GLLB-SC run on Cd3Hg2Zn3S8 (P3m1, trigonal) finished: hole effective mass m_h* harmonically averaged over directions = 0.438 m0